compound; symmetry; theory; result
ScCr2B2; I4/mmm, no. 139; r2SCAN; "Sc 3d orbital occupancy per atom 1.8; occupied Sc 3d band centre relative to EF -2.72 eV; Cr 3d orbital occupancy per atom 5.1; occupied Cr 3d band centre relative to EF -2.29 eV; B 2p orbital occupancy per atom 2.6; occupied B 2p band centre relative to EF -3.30 eV"
C14H10CuN6O4; Cc, no. 9; r²SCAN+rVV10; "stiffness coefficient c11 30.2 GPa; stiffness coefficient c12 18.5 GPa; stiffness coefficient c13 17.3 GPa; stiffness coefficient c22 24.6 GPa; stiffness coefficient c23 16.3 GPa; stiffness coefficient c33 27.3 GPa"
ScZrZnGa; F-43m, no. 216; r2SCAN; "free-carrier plasma frequency 2.49 eV; Fermi-surface rms average of vF 3.49 ×10⁵ m/s; figure of merit ρ0λ 31.7 ×10⁻¹⁶ Ω m²"
Gd5As2O10Cl; C2/m; r2SCAN; "NN As–O separation 1.76 Å; NN Gd–O separation 2.23 Å; NN As–Cl separation 3.14 Å"
Y3NbCo8; R3m; r2SCAN; "product of resistivity and electron mean free path along the least favourable axis 22.1 ×10⁻¹⁶ Ω m²; degree of transport spin polarisation 21 %"
potassium hexafluoromanganate; Fm-3m, no. 225; r²SCAN+U; mean Mn spin moment together with the spin it induces in its surroundings 3 Bohr magnetons
SrNiAl4Si2; P4/mmm, no. 123; r2SCAN; "abs(CQ) for Al 9.00 MHz; highest ν_NQR(Al) 2.51 MHz; EFG tensor eigenvalue Vzz for Si 2.26 ×10²¹ V/m²; quadrupole asymmetry parameter for silicon 0.00"
HfTi3Pd2; P4mm, no. 99; r2SCAN; "small-sphere absorption in water over the 400–700 nm range 15 μm²/μm³; small-sphere absorption in water over the 700–1350 nm range 3.8 μm²/μm³"
HfVAl2; P4/mmm, no. 123; r²SCAN + SOC; "MAE density -0.64 MJ/m³; magnetocrystalline anisotropy (MCA) -0.26 meV per magnetic atom"
Na2CeCuF8; P-1, no. 2; r2SCAN; "me* (DOS) 17 m₀; conduction-band effective DOS at room temperature 1.7e+21 cm⁻³; E(next same-spin CB) − E(lowest CB) 0.03 eV; ΔE from CBM to opposite-spin CBM 0.03 eV; effective hole mass 6.3 m₀; density-of-states mass md* for holes 8.2 m₀"
SrLaZn4; P6/mmm; r2SCAN; "real part of the dielectric constant at a wavelength of 633 nm -5.3; imaginary relative permittivity (2nk) at 633 nm 16"
ScNiPdAl; F-43m, no. 216; r2SCAN; "absorptive part of the interband relative permittivity at 3 eV 9.5; absorptive part of the interband relative permittivity at 5 eV 9.2"
Hf2Mo4Ga3C3; C2/c, no. 15; r2SCAN; Fermi-level DOS including spin-orbit effects 0.47 per eV per atom
DyFeGe2; P21/m, no. 11; r2SCAN; "average atomic basin volume of dysprosium from Bader analysis 17.2 Å³; average atomic basin volume of iron from Bader analysis 13.6 Å³; average atomic basin volume of germanium from Bader analysis 20.8 Å³"
CuCl2·2H2O; Pmna, no. 53; r²SCAN+rVV10; "NN O–H separation 0.98 Å; NN Cu–O separation 1.92 Å; NN H–Cl separation 2.15 Å"
Tl3SbSe3; P213; r²SCAN+rVV10; "bulk modulus divided by modulus of rigidity 2.34; compressional wave velocity 2.24 km/s; transverse elastic wave velocity vt 1.17 km/s; Debye-averaged speed of sound 1.31 km/s; θ_Debye 125 K; κ_min 0.26 W/mK"